Simulation summary

inverse Heusler CoMn<sub>2</sub>Ge (F-43m), Zn substituting for Co (Zn<sub>Co</sub>), 12.5% Zn doping; PBEsol (remark: doubtful); a-axis lattice constant: 5.672 Å; mean dopant–neighbour distance over the 8 closest atoms: 2.500 Å; relative change in volume per atom: 1.296 %
InTi<sub>4</sub>C<sub>2</sub>P (P-6m2); r2SCAN; density of states within about 0.2 eV of the Fermi energy: 0.476 states/eV per atom
L12 Tl<sub>3</sub>Y; OFR2 (remark: doubtful: it includes the strain energy of another functional's geometry); E<sub>f</sub>: -0.29 eV per atom
Os<sub>2</sub>SrO<sub>6</sub> (P-31m); LDA (remark: doubtful: it includes the strain energy of another functional's geometry); E<sub>f</sub>: -1.79 eV per atom
V<sub>2</sub>Nb<sub>2</sub>C<sub>3</sub> (C2/m), Cr substituting for vanadium (Cr<sub>V</sub>), 25% Cr doping; r2SCAN; density of states within about 0.4 eV of the Fermi energy: 0.473 states/eV per atom
LaZnSi (P-6m2), (11-20) surface, 16.7 Å film; r2SCAN; density of states within about 0.2 eV of the Fermi energy: 0.755 states/eV per atom
CrMgRbBr<sub>6</sub> (P312); PBEsol (remark: doubtful); m<sub>h</sub>* (harmonic average over directions): 6.832 m₀
K3NbO2Se2 (Fmm2); SCAN; m<sub>h</sub>* (harmonic average over directions): 1.864 m₀
In<sub>3</sub>AgLa<sub>2</sub> (P3m1), (11-20)-oriented surface, thickness t = 7.3 Å; HSE06; density of states within about 0.2 eV of the Fermi energy: 0.695 states/eV per atom
Sc<sub>4</sub>GeN<sub>3</sub> (P6<sub>3</sub>/mmc); PBEsol; density of states within about 0.4 eV of the Fermi energy: 0.188 states/eV per atom
Ti<sub>2</sub>HfBa<sub>3</sub>O<sub>9</sub> (P-3m1), Sb substituting for Ti (Sb<sub>Ti</sub>), 1 out of 6; r2SCAN; net μ<sub>spin</sub> per cell: 1 μ_B; max. atomic spin moment m<sub>s</sub>: 0.184 μ_B
Hg<sub>4</sub>MgSTe<sub>4</sub> (I-4m2), (1 0 0)-oriented surface, thickness t = 9.1 Å; HSE06; average nearest-neighbor distance: 2.697 Å; film thickness t from the outermost nuclear positions: 8.261 Å; minimum interatomic distance: 2.483 Å
ReMo<sub>2</sub>NbS<sub>8</sub> (Pmm2), neutral Mo self-interstitial (Mo<sub>i</sub>), 24-atom supercell, referenced to the pure elements; rVV10 (remark: doubtful: the cells may differ in a second way, such as a distortion that only some of them made, so their differences needn't come from the stated change); E<sub>f</sub>: 0.69 eV
TlNaRb<sub>2</sub>F<sub>6</sub> (Fm-3m), Sn substituting for Tl (Sn<sub>Tl</sub>), 1 out of 4; r2SCAN; a-axis lattice constant: 8.825 Å; mean dopant–neighbour distance over the 6 closest atoms: 1.980 Å; relative change in volume per atom: 1.040 %
NiFePd<sub>2</sub>Co<sub>6</sub> (Amm2); PBEsol; mass density: 9.848 g cm⁻³; average nearest-neighbor distance: 2.452 Å; a-axis lattice constant: 4.058 Å; cell parameter along the b axis: 2.548 Å; lattice parameter c: 22.21 Å; avg. distance from Ni to its 10 NNs: 2.507 Å
YLa<sub>5</sub>C<sub>3</sub>Se<sub>3</sub> (Cm); PBEsol; volume: 23.2 Å3/atom